First-principles data

[r²SCAN] InMg₇Ag₁₆O₃₂ (I-4): formation energy from the elements = -0.8 eV atom⁻¹
[r²SCAN] Nd5Ir2Bi (I4/mcm): formation energy from the elements = -0.8 eV atom⁻¹
[r²SCAN] Zr₄PbN₃ (P6₃/mmc): formation energy from the elements = -1.5 eV atom⁻¹
[r2SCAN+rVV10] SnBaF₆ (R-3): formation energy from the elements = -3.4 eV atom⁻¹
[r²SCAN] GaPd₅As (P4/mmm): formation energy from the elements = -0.5 eV atom⁻¹
[r2SCAN+rVV10] Ga₂TeSe (P-6m2): formation energy from the elements = -0.5 eV atom⁻¹
[GGA-PBEsol] Cs3GaO3 (C2/m): formation energy from the elements = -1.6 eV atom⁻¹
[r2SCANh] Mg₁₅CaC₈ (F-43m): formation energy from the elements = 0.2 eV atom⁻¹
[HSE] TmCsSiS₄ (P2₁2₁2₁): formation energy from the elements = -1.6 eV atom⁻¹
[PBE0] Ca3Ti2O7 (Cmc21): formation energy from the elements = -3.2 eV atom⁻¹ [lab value: formation enthalpy = -4004 kJ/mol (298 K)]
[r²SCAN] Hg₃AuMg₄ (P4/mmm): formation energy from the elements = -0.3 eV atom⁻¹
[r²SCAN] γ′-AlNi₃ (Pm-3m): formation energy from the elements = -0.4 eV atom⁻¹ [lab value: formation enthalpy = -36.6 kcal/mol (L1_2)]